Calculated properties

HSE gives the lanthanum gallium nitride LaGaN2 (No. 152) a calculated Eg (direct) of 4.009 eV.
GGA-PBEsol predicts that the yttrium tungsten sulfide Y6WS12 (No. 148) (-1.6% biaxial strain in the (0001) plane) has a calculated Eg (direct) of 0.710 eV.
HSE predicts that the cadmium tin copper oxide CdSnCu2O4 (No. 25) (remark: doubtful) has a calculated Eg (direct) of 0.996 eV and a maximum site-projected spin moment of 0.686 Bohr magnetons.
B3PW91 gives Al2Ga2NP3 (No. 156) a calculated Eg (direct) of 1.325 eV.